First-principles data

When Nb2TaK3O9 (Cm, #8) is calculated with PBEsol, the formation enthalpy is -2.68 eV/atom.
When Al2YScN4 (P-42m, #111) is calculated with rVV10, the direction-averaged hole mass m_h (harmonic mean) is 2.398 m_e.